Simulation summary

| crystal | symmetry | system | method | remark | result |
|---|---|---|---|---|---|
| ordered Hf0.5Zr0.5O2 | Pc | Al_Zr–Al_Zr, atomically ordered alloy | r2SCAN | the host may rearrange around Al_Zr–Al_Zr(0) | (0/-2) thermodynamic transition level above the valence band edge 0.77 eV |
| monoclinic HfO2 | P21/c | Si on Hf's site next to interstitial Li | r2SCAN | - | (+1/-1) thermodynamic transition level above the valence band edge 3.83 eV |
| antifluorite Li2O | - | N_O defect | HSE06 | - | (+2/+1) thermodynamic transition level above the valence band edge 0.31 eV; (+2/+1) thermodynamic transition level below the conduction band edge 6.35 eV; (+1/0) thermodynamic transition level above the valence band edge 1.13 eV; (+1/0) thermodynamic transition level below the conduction band edge 5.52 eV; (0/-1) thermodynamic transition level above the valence band edge 3.01 eV; (0/-1) thermodynamic transition level below the conduction band edge 3.65 eV |
| ordered ZnSn0.5Si0.5As2 | I-4 | C_As defect | r2SCAN with HSE06 band edges | - | (0/-1) thermodynamic transition level above the valence band edge 0.02 eV; (0/-1) thermodynamic transition level below the conduction band edge 1.34 eV |